DFT-r2SCAN predicts that PtCoSc4 (101) (I422) has a surface energy γ of 1.4 J m-2.